Simulation summary

MgAg$_{2}$TiS$_{4}$ (magnesium silver titanium sulfide) (I$\bar{4}$2m, no. 121) was studied in SevenNet-l3i5 (machine-learned potential) (remark: without LO-TO splitting), where its highest zone-center phonon equals 387 cm⁻¹.
ordered Sn$_{0.125}$Si$_{0.875}$C (F$\bar{4}$3m, no. 216) was studied in DFT-PBEsol, where its lowest optical phonon at the zone centre (negative if imaginary) equals 161.1 cm⁻¹, its mean electronic relative permittivity equals 7.572, its mean lattice thermal conductivity at 300 K equals 149.6 W/(m K), its mean lattice thermal conductivity at 300 K with a single isotope of each element equals 188.1 W/(m K), its long-wavelength refractive index (mean over directions) equals 2.752 and its birefringence (extraordinary less ordinary index) equals 0.000.
Within HISS, NiZrF$_{6}$ (nickel zirconium fluoride) (R$\bar{3}$, no. 148) (remark: doubtful) is found to have an electron effective mass of 1.70 electron masses.
InGaPAs (R3m, no. 160) (biaxial ε$_{∥}$ = -3%, (0001) plane) was studied in DFT-PBEsol, where its energy relative to the unstrained cell equals 20.09 meV/atom and its mean in-plane stress, positive in tension equals -4.663 GPa.
InCuSb (indium copper antimonide) (F$\bar{4}$3m, no. 216) was studied in PET-OMat-S (machine-learned potential), where its shear modulus (Hill average) equals 7.05 GPa, its Young's modulus (Hill average) equals 20.36 GPa, its elastic constant C11 equals 86.87 GPa, its elastic constant C12 equals 48.48 GPa, its elastic constant C44 equals 3.05 GPa and its Poisson's ratio (Hill average) equals 0.445.
Within DFT-r2SCAN, Al3NAs2 (I-4m2) is found to have a lowest optical phonon at the zone centre (negative if imaginary) of 95.33 cm⁻¹, a mean lattice thermal conductivity at 300 K of 23.66 W/(m K), a lattice thermal conductivity across the c axis at 300 K of 26.65 W/(m K) and a mean lattice thermal conductivity at 300 K with a single isotope of each element of 23.66 W/(m K).
MoVB4 (Immm) was studied in DFT-PBEsol, where its bulk modulus equals 312 GPa.
Within DFT-PBEsol, W$_{2}$VSi$_{6}$ (tungsten vanadium silicide) (C222, no. 21) is found to have a phonon-limited resistivity at 300 K of 29.8 μΩ cm.
Within HSE12, the Ti-Nb-Ru compound TiNbRu$_{2}$ (P4/mmm, no. 123) is found to have a volume of 14.8 Å³ per atom.
Within TPSS, vanadium monoselenide (P6$_{3}$/mmc, no. 194) (remark: not the ground state) is found to have a magnetic moment of 1.37 μB per atom.
the La-Ag compound La$_{5}$Ag (P4/mmm, no. 123) (+3% biaxial strain in (110), no Poisson relaxation) was studied in PET-OMat-S (machine-learned potential), where its lowest optical phonon at the zone centre (negative if imaginary) equals 38.10 cm⁻¹.
Within SevenNet-l3i5 (machine-learned potential), the Ti-Ir-Pd-Al compound Ti$_{3}$Ir$_{2}$PdAl$_{3}$ (P$\bar{6}$2m, no. 189) (remark: without LO-TO splitting) is found to have a highest zone-center phonon of 324 cm⁻¹.
ordered Ba$_{0.75}$Ca$_{0.25}$Se (P4/mmm, no. 123) was studied in DFT-r2SCAN, where its lowest optical phonon at the zone centre (negative if imaginary) equals 40.11 cm⁻¹, its mean electronic relative permittivity equals 4.847, its long-wavelength refractive index (mean over directions) equals 2.202 and its birefringence (extraordinary less ordinary index) equals 0.002.
Within DSH, Al$_{5}$PAsSb$_{3}$ (Imm2, no. 44) (1 GPa) is found to have a calculated band gap of 1.73 eV.
the Sr-Mg-Ga compound SrMgGa$_{3}$ (I$\bar{4}$m2, no. 119) was studied in vdW-DF3-opt1, where its volume equals 21.6 Å³ per atom.
Within DFT-PBEsol, the Mn-Ni compound Mn$_{3}$Ni (Pm$\bar{3}$m, no. 221) (remark: doubtful; without LO-TO splitting) is found to have a highest zone-center phonon of 267 cm⁻¹.